Calculated properties

| compound | case | method | remark | single stable charge state over the full range of EF in the Si gap [e] |
|---|---|---|---|---|
| interstitial O near the interface of nitrided SiO2 on Si(110) | 0.4 Å into the amorphous SiO2 from interface 2, bonded to 2 Si at charge 0 | HSE06 | one site in one model; shallow levels aren't counted; the defect moves or rebonds away from this site | 0.00 |